First-principles data

FrAs4O6I in P6/mmm / HSE06 / calculated bandgap: 3.57 eV
HgIn2SnBr4 in C2/m / HSE06 / calculated bandgap: 1.22 eV
Cs3NaPt2(CN)8·3H2O in C2/c / HSE06 / calculated bandgap: 3.17 eV
NaCrHfS4 (sodium chromium hafnium sulfide) in P2/m / r2SCAN / calculated bandgap: 1.63 eV
BaGdCuFeO5 in P4mm / HSE06 / calculated bandgap: 2.69 eV
Ba8As3PCl4 in R-3m / HSE06 / calculated bandgap: 1.72 eV
BaMgAsF in P4/nmm / GW (G0W0 from r²SCAN) / calculated bandgap: 2.87 eV
U2H2I3Br in P3m1 / HSE06 / calculated bandgap: 1.92 eV